Simulation summary

| Compound | Space group | lab value | Theory | Result |
|---|---|---|---|---|
| rhombohedral ordered Rb2S0.5Se0.5 | R-3m, No. 166 | - | DFT-r2SCAN | crystal density 3.035 g/cm³; mean nearest-neighbor separation 3.390 Å; cell parameter a 5.595 Å; c-axis lattice parameter 27.42 Å; mean distance between the Rb site and its first-shell neighbors 3.638 Å |
| trigonal ZrTi3Hf2N6 | P-3m1, No. 164 | - | DFT-r2SCAN | crystal density 8.765 g/cm³; mean nearest-neighbor separation 2.182 Å; cell parameter a 3.123 Å; c-axis lattice parameter 15.16 Å; ⟨d⟩ from the Zr site to its 6 NNs 2.261 Å |
| tetragonal CuNiIr | I4mm, No. 107 | - | DFT-r2SCAN | crystal density 14.27 g/cm³; mean nearest-neighbor separation 2.521 Å; cell parameter a 2.628 Å; c-axis lattice parameter 10.60 Å; ⟨d⟩ from the Ir site to its 12 NNs 2.602 Å |
| wurtzite AlSb | - | AlSb (F-43m): density 4.26 g/cm³ (300 K) | DFT-r2SCAN | crystal density 4.191 g/cm³; mean nearest-neighbor separation 2.672 Å; cell parameter a 4.355 Å; c-axis lattice parameter 7.177 Å; ⟨d⟩ from the Al site to its 4 NNs 2.675 Å |
| hexagonal Ga3AuMg3Ge2 | P-62m, No. 189 | - | DFT-r2SCAN | crystal density 6.331 g/cm³; mean nearest-neighbor separation 2.648 Å; cell parameter a 6.802 Å; c-axis lattice parameter 4.086 Å; ⟨d⟩ from the Au site to its 9 NNs 2.702 Å |
| orthorhombic Pb3Pt4Ti4Si | Amm2, No. 38 | - | DFT-r2SCAN | crystal density 11.36 g/cm³; mean nearest-neighbor separation 2.599 Å; cell parameter a 4.343 Å; b 8.802 Å; c-axis lattice parameter 12.40 Å; ⟨d⟩ from the Pb site to its 4 NNs 2.738 Å |
| trigonal Mg2BaP2O8 | P-3, No. 147 | - | DFT-r2SCAN | crystal density 3.134 g/cm³; mean nearest-neighbor separation 1.683 Å; cell parameter a 5.339 Å; c-axis lattice parameter 8.069 Å; ⟨d⟩ from the Ba site to its 6 NNs 2.780 Å |
| monoclinic ordered Ga0.25In0.75As0.5P0.25Sb0.25 | Cm, No. 8 | - | DFT-r2SCAN | crystal density 5.345 g/cm³; mean nearest-neighbor separation 2.535 Å; cell parameter a 8.579 Å; b 8.571 Å; c-axis lattice parameter 6.056 Å; angle β between the conventional lattice vectors a and c 90.35 ° |
| trigonal Cd2PbSrO2S2 | P3m1, No. 156 | - | r2SCAN+rVV10 | crystal density 5.990 g/cm³; mean nearest-neighbor separation 2.309 Å; cell parameter a 3.982 Å; c-axis lattice parameter 12.43 Å; mean distance between the Cd site and its first-shell neighbors 2.129 Å |
| orthorhombic Hf2Sb | Fmmm, No. 69 | - | DFT-r2SCAN | crystal density 12.11 g/cm³; mean nearest-neighbor separation 2.898 Å; average distance from Hf to its 5 nearest neighbors 2.938 Å |
| cubic Ru4CrV3 | Im-3m, No. 229 | - | DFT-PBEsol | crystal density 9.668 g/cm³; mean nearest-neighbor separation 2.571 Å; cell parameter a 5.937 Å; average distance from V to its 8 nearest neighbors 2.571 Å; average distance from Cr to its 8 nearest neighbors 2.571 Å |
| orthorhombic Rh2Mo | Cmcm, No. 63 | - | DFT-r2SCAN | crystal density 11.77 g/cm³; mean nearest-neighbor separation 2.673 Å; cell parameter a 8.206 Å; b 4.806 Å; c-axis lattice parameter 4.319 Å; ⟨d⟩ from the Rh site to its 12 NNs 2.715 Å |
| Cu2Au | Immm | - | DFT-r2SCAN | crystal density 13.23 g/cm³; mean nearest-neighbor separation 2.606 Å; cell parameter a 2.752 Å; b 3.591 Å; c-axis lattice parameter 8.231 Å; ⟨d⟩ from the Cu site to its 12 NNs 2.674 Å |
| monoclinic Cu2Mo | C2/c, No. 15 | - | DFT-PBEsol | crystal density 9.646 g/cm³; mean nearest-neighbor separation 2.458 Å; cell parameter a 7.660 Å; b 4.692 Å; c-axis lattice parameter 4.627 Å; angle β between the conventional lattice vectors a and c 112.6 ° |
| tetragonal AlLiSe2 | I-42d, No. 122 | - | DFT-r2SCAN | crystal density 3.435 g/cm³; mean nearest-neighbor separation 2.436 Å; cell parameter a 5.870 Å; c-axis lattice parameter 10.77 Å; ⟨d⟩ from the Se site to its 4 NNs 2.476 Å |
| rhombohedral Ga5N2As2Sb | R3m, No. 160 | - | DFT-r2SCAN | crystal density 5.649 g/cm³; mean nearest-neighbor separation 2.178 Å; cell parameter a 3.748 Å; c-axis lattice parameter 46.98 Å; mean distance between the Ga site and its first-shell neighbors 2.272 Å |
| triclinic KYNa2I5Br | P1, No. 1 | - | DFT-HSE06 | crystal density 3.484 g/cm³; mean nearest-neighbor separation 3.043 Å; cell parameter a 8.035 Å; b 8.028 Å; c-axis lattice parameter 8.664 Å; ⟨d⟩ from the K site to its 3 NNs 3.411 Å |
| cubic Ba2PSbO6 | Fm-3m, No. 225 | - | DFT-PBEsol | crystal density 6.680 g/cm³; mean nearest-neighbor separation 2.026 Å; cell parameter a 8.044 Å; ⟨d⟩ from the P site to its 6 NNs 1.755 Å |
| tetragonal WNb2Zr | P4/mmm, No. 123 | - | DFT-PBEsol | crystal density 10.63 g/cm³; mean nearest-neighbor separation 2.816 Å; cell parameter a 3.239 Å; c-axis lattice parameter 6.864 Å; ⟨d⟩ from the Nb site to its 13 NNs 2.998 Å |
| Y5ScN4 | C2/m | - | DFT-r2SCAN | crystal density 5.121 g/cm³; mean nearest-neighbor separation 2.358 Å; cell parameter a 18.18 Å; b 3.448 Å; c-axis lattice parameter 5.973 Å; angle β between the conventional lattice vectors a and c 109.2 ° |
| tetragonal Pt2RhTa | P4/mmm, No. 123 | - | DFT-r2SCAN | crystal density 18.41 g/cm³; mean nearest-neighbor separation 2.755 Å; cell parameter a 3.896 Å; c-axis lattice parameter 4.006 Å; ⟨d⟩ from the Pt site to its 12 NNs 2.781 Å |
| NaZnSb | P-6m2 | - | DFT-HSE06 | crystal density 4.172 g/cm³; mean nearest-neighbor separation 2.899 Å; cell parameter a 4.470 Å; c-axis lattice parameter 4.834 Å; ⟨d⟩ from the Na site to its 12 NNs 3.536 Å |
| rhombohedral Au4SiP | R-3m, No. 166 | - | DFT-r2SCAN | crystal density 12.85 g/cm³; mean nearest-neighbor separation 2.573 Å; cell parameter a 4.248 Å; c-axis lattice parameter 21.01 Å; mean distance between the Au site and its first-shell neighbors 2.801 Å |
| monoclinic ordered BeZnTe0.5S1.5 | Pm, No. 6 | - | DFT-r2SCAN | crystal density 4.099 g/cm³; mean nearest-neighbor separation 2.202 Å; cell parameter a 5.330 Å; b 3.771 Å; c-axis lattice parameter 7.511 Å; angle β between the conventional lattice vectors a and c 90.47 ° |